DFT results

LDA run on Nb4Ni (Fmmm) finished: mean atomic volume = 16 Å^3/atom